| crystal | symmetry | case | functional | remark | result |
|---|---|---|---|---|---|
| As1 Ge2 Nb1 Te5 | #156 | - | rev-vdW-DF2 | - | heat of formation -0.08 eV/atom |
| Al3 As2 In3 P4 | #8 | - | PBEsol | - | heat of formation -0.34 eV/atom |
| SBr | Aea2 | - | r²SCAN+D3(BJ) | - | m$_e$* 3.27 m_0 |
| Bi2 In1 Sb1 Te6 | #160 | - | PBE+D3(BJ) | doubtful | density of states within about 0.2 eV of the Fermi energy 0.063 states/eV per atom |
| niccolite (nickel arsenide) | - | - | PBEsol | - | (ρλ)_ab 8.229 10⁻¹⁶ Ω m²; ρ$_0$ × λ (∥ c) 7.660 10⁻¹⁶ Ω m² |
| HZO | #11 | biaxial ε$_∥$ = -2%, (001) plane | PBEsol | - | maximum first-shell Hf–neighbour separation r$_{max}$ 2.084 Å; ε$_⊥$ (normal to the (001) plane) 1.622 % |
| Al1 Cu2 O4 Sc1 | #164 | - | SevenNet-l3i5+D3(BJ) (machine-learned potential) | - | lowest zone-center optical phonon frequency (negative if imaginary) 56.55 cm-1 |
| B2 AlIr | #221 | - | r2SCAN | - | volume per atom 13.4 A^3/atom |